First-principles data

revPBE gives magnesium metagermanate (space group #12) (remark: doubtful: it includes the strain energy of another functional's geometry) a ΔE_f of -1.87 eV per atom. In experiments on MgGeO3 (phase not stated), the formation enthalpy is -1208.3 kJ/mol (298 K).
LDA gives ScInN2 (space group #123) (remark: doubtful) a direction-averaged optical dielectric constant of 10.89 and a n_∞ (orientational average) of 3.300.
GGA-PBEsol predicts that GeSi3O8 (space group #65) has a lattice parameter a of 5.987 Å, a unit-cell parameter b of 6.033 Å and a unit-cell parameter c of 5.474 Å.
GGA-PBE predicts that the MnP-type nickel monosilicide (001) surface (space group #62) (5.6 Å film) has a DOS near E_F (about ±0.2 eV) of 0.618 states/eV per atom.
GGA-PBEsol gives a Cl substitutional on O (site 1 of 2) in HfZrSi2O8 (space group #82) (1 in 16) a lattice parameter a of 4.826 Å, a unit-cell parameter c of 10.51 Å, a mean shortest interatomic distance from the doping site of 2.261 Å and a relative change in volume per atom of 5.201 %.
r²SCAN gives a neutral Te-site vacancy (next to 3 Sb) in a sheet of Bi2Sb2Se3Te3 (20-atom cell) (remark: doubtful) an ionization energy of 4.98 eV.
r²SCAN predicts that the (11-20) surface of ferroelectric LiTaO3 (space group R3c) (7.8 Å film) has an electron affinity χ of 3.73 eV.
HSE06@PBE gives the MgZnTe2 (11-20) surface (space group #160) (11.0 Å film) a computed E_g^dir of 2.744 eV.
LDA gives CdMgAl4O8 (space group #216) a m_e* of 0.36 mₑ.
GGA-PBEsol gives Zn3Al2Si3N8 (space group Pm) a lattice parameter a of 5.438 Å, a unit-cell parameter b of 3.046 Å, a unit-cell parameter c of 10.01 Å, a crystal density of 4.476 g/cm3, an average nearest-neighbor distance of 1.806 Å and an interaxial angle β in the conventional cell of 92.38 degrees.
r²SCAN predicts that the IrCuAl4 (100) surface (space group #97) (6.0 Å film) has an electron work function of 4.37 eV.
GGA-PBE gives MoW2O9 (space group Cmmm) a compression modulus of 171 GPa.
GGA-PBEsol predicts that the Ta2WSi6 (001) surface (space group #21) (13.1 Å film) has an electron work function of 4.05 eV.
LDA predicts that ScH2Cl (space group P6/mmm) has a computed band gap E_g of 0.00 eV.
r²SCAN gives the AlGa2As3 (010) surface (space group #36) (3.5 Å film) an average nearest-neighbor distance of 2.395 Å, a slab thickness between the outermost nuclei of 1.719 Å and a closest atom–atom distance of 2.394 Å.
LDA predicts that diantimony trisulfide (space group #166) (remark: doubtful: the gap is so narrow that the bands may be crossed or inverted) has a computed E_g^dir of 0.113 eV. When Sb2S3 (Pnma) is measured, the smallest direct gap is 1.72 eV (single crystal, direct, optical absorption).